Simulation summary

HSE06 predicts that the potassium cadmium bromide KCdBr₃ (space group R3̄) (remark: with a line 79% as strong at 72 cm⁻¹) has a HSE06 Raman shift of the most intense line above 50 cm⁻¹ of 143 1/cm. HSE06 predicts that w-AsB (remark: with a line 66% as strong at 686 cm⁻¹) has a HSE06 Raman shift of the most intense line above 50 cm⁻¹ of 710 1/cm.